Calculated properties

Calculations on IrRhAl6 [C2/m] with PBEsol yield a cell volume per atom of 15.2 Å³ per atom.
Calculations on a 2D slab of SnPt3S2Se6 [Pm] (2 layers thick) with r2SCAN+D3(BJ)+SOC yield a calculated electronic band gap of 0.96 eV.
With r2SCAN+SOC, we obtain for BaMgPdAl(11-20) [R3m] (d_slab = 8.9 Å) an electronic DOS in a window of about ±0.2 eV centered on the Fermi energy of 0.747 states/eV per atom.
Calculations on Cl_{Se} in Cd3S2Se [Fdd2] (1-in-4 replacement) with HSE06 (remark: doubtful: it includes the strain energy of another functional's geometry) yield an energy of substitution of 0.83 eV.
Calculations on the (110) surface of CrMnIrSi [F-43m] (6.2 Å film) with PBEsol (remark: doubtful) yield a work function φ of 4.73 eV.
With MS1, we obtain for Ba6NiAu(11-20) [P-31c] (d_slab = 7.7 Å) (remark: doubtful: it includes the strain energy of another functional's geometry) a surface energy per unit area of 0.41 J/m².
With SevenNet-0 (machine-learned potential), we obtain for Lu2Au2Sn [P42/mnm] a cell volume per atom of 22.7 Å³ per atom.
Calculations on the (110) surface of CeN [Fm-3m] (8.8 Å film) with PET-OMat-S (machine-learned potential) yield a surface energy per unit area of 1.43 J/m².
With PET-OMat-S (machine-learned potential), we obtain for CoAgCu2 [R3m] a C44 of 37.17 GPa, a Poisson's ratio (Voigt–Reuss–Hill average) of 0.348, a polycrystalline longitudinal sound velocity of 4.553 km s⁻¹, a polycrystalline transverse sound velocity of 2.200 km s⁻¹ and a ΘD (elastic) of 311.5 K.
With rVV10, we obtain for P substituting for S (site 5 of 6) in HfZrPtS6 [P3m1] (1 in 24) a net spin magnetic moment per cell of 0.996 Bohr magnetons and a highest spin moment of any atom of 0.234 Bohr magnetons.
With PBEsol, we obtain for Sn substituting for P (site 3 of 3) in In7NP6 [Cm] (1 in 12) a calculated HOMO-LUMO gap of 0.000 eV.
Calculations on FePtPd6Ni8 [Cmmm] with EAM (force field) yield a GH of 50.89 GPa, an E_VRH of 137.9 GPa, a frequency of the highest optical mode at Γ in the computed cell of 265.4 1/cm, a mixing energy relative to PtPd3Ni4 and FePd3Ni4 in the I4/mmm structure of 0.290 meV per atom, a Poisson's ratio (Voigt–Reuss–Hill average) of 0.355 and a polycrystalline longitudinal sound velocity of 4.527 km s⁻¹.
Calculations on v_{Mg} (q = 0) (next to 6 Mg and 8 Rh) in Mg3TiRh4 [R-3m] (32-atom simulation cell, with respect to the elemental phases) with TM (remark: doubtful: it includes the strain energy of another functional's geometry) yield a defect formation energy of 3.54 eV.
Calculations on Ag4Bi3SbO4S4 [I4mm] with rev-vdW-DF2 yield a ΔHf of -0.75 eV per atom.
With SCAN+rVV10, we obtain for Ta_{Hf} (9-fold site) in Hf3CuGa3 [C2/m] (x_Ta = 16.7%) an electronic DOS in a window of about ±0.4 eV centered on the Fermi energy of 0.526 states/eV per atom.
With AM05, we obtain for v_{Sr} (q = 0) in Sr2CaZn3Sn4 [P-4m2] (supercell size: 30 atoms) an electronic DOS in a window of about ±0.4 eV centered on the Fermi energy of 0.367 states/eV per atom.
With HSE06, we obtain for Ge_{Sb} in ZrSbSe [C2/m] (1-in-10 replacement) an energy of substitution of 0.38 eV.
With MACE-MPA-0 (machine-learned potential), we obtain for CaNiAsN(100) [P4/nmm] (d_slab = 7.3 Å) a surface energy per unit area of 0.95 J/m².
Calculations on v_{Al} (q = 0) in Hf2RhAl3 [R-3m] (24-atom simulation cell, with respect to the elemental phases) with r²SCAN yield a defect formation energy of 2.88 eV.
Calculations on Sc2In2S [R-3m] with r²SCAN yield an a of 3.527 angstrom, a unit-cell parameter c of 31.45 angstrom, a density of 5.171 g/cm³, a mean NN distance of 2.645 angstrom and a shortest interatomic contact of 2.530 angstrom.
Calculations on the (001) surface of ScHfNi [Pnma] (3.8 Å film) with r²SCAN yield an electronic DOS in a window of about ±0.2 eV centered on the Fermi energy of 1.267 states/eV per atom.
With PET-OMAD-S (machine-learned potential), we obtain for AgCu [P4/nmm] a ΔHf of 0.04 eV per atom.
Calculations on Sc3BC3(110) [P4/mmm] (d_slab = 9.3 Å) with PET-OMat-S (machine-learned potential) yield a surface energy per unit area of 1.11 J/m².
With PBEsol, we obtain for Se_{Ge} in thortveitite-type In2Ge2O7 (1-in-8 replacement) a calculated largest gap near EF of 1.191 eV and a calculated HOMO-LUMO gap of 1.191 eV. In the lab, undoped In2Ge2O7 (C2/m) shows a band gap of 4.43 eV.